DFT results

Compound & Space group & System & Theory & Result & experiment \\
\hline
VPt$_2$Se$_6$ & C2/m, No. 12 & -1.5% equibiaxial strain in (001) & PBE+D3(BJ) & density of states within about 0.2 eV of the Fermi energy 0.458 states/eV per atom; spin polarization around the Fermi energy 67.10 %; max. atomic spin moment m$_s$ 1.374 μB; E(ε) − E(0) 4.168 meV/atom; avg. in-plane stress (+ = tension) -2.109 GPa & - \\
CuHfF$_6$ & P-1, No. 2 & sheared by +3% between the [100] and [010] axes & PBEsol & density of states within about 0.2 eV of the Fermi energy 0.821 states/eV per atom; E(ε) − E(0) 1.343 meV/atom & - \\
BeGeAs$_2$ & R3m, No. 160 & - & LDA & density of states within about 0.2 eV of the Fermi energy 0.048 states/eV per atom & - \\
Ag$_3$Sn & Pmmn, No. 59 & at the lattice parameters of Cu$_3$Sn & PBE & density of states within about 0.2 eV of the Fermi energy 0.234 states/eV per atom & - \\
Sn2CGe & P-4m2 & at 4 GPa & PBEsol & density of states within about 0.2 eV of the Fermi energy 0.167 states/eV per atom; avg. Fermi velocity v$_F$ 3.983 10⁵ m/s & - \\
fcc Au & - & external pressure of 8 GPa & PW91 & density of states within about 0.2 eV of the Fermi energy 0.272 states/eV per atom; avg. Fermi velocity v$_F$ 13.73 10⁵ m/s; intraband plasma frequency ω$_p$ (isotropic average) 9.178 eV; direction-averaged ρλ 8.128 10⁻¹⁶ Ω m² & Au (Fm-3m) at ambient pressure: plasma energy 9 eV \\
CaF2-type PtAl$_2$ & - & - & PBE & density of states within about 0.2 eV of the Fermi energy 0.398 states/eV per atom; avg. Fermi velocity v$_F$ 9.858 10⁵ m/s; intraband plasma frequency ω$_p$ (isotropic average) 7.875 eV; direction-averaged ρλ 8.361 10⁻¹⁶ Ω m² & - \\
Hf2TiCrN4 & P2/m & - & r²SCAN+rVV10 & density of states within about 0.2 eV of the Fermi energy 0.408 states/eV per atom; spin polarization around the Fermi energy 0.35 %; max. atomic spin moment m$_s$ 2.357 μB & - \\